DFT results

HSE06 predicts that Mg2CdWO6 (R3) (wavelength: 589) has a refractive index n at 589 nm from the HSE06 band structure of 2.06 and a birefringence at 589 nm from the HSE06 band structure of 0.050.

HSE06 gives rhombohedral perovskite lanthanum gallate (wavelength: 589) a refractive index n at 589 nm from the HSE06 band structure of 2.06 and a birefringence at 589 nm from the HSE06 band structure of 0.042.